Computed values

PET-OMat-S (machine-learned potential) gives BaAu2As2 (P21/m) a bulk modulus B of 68 GPa.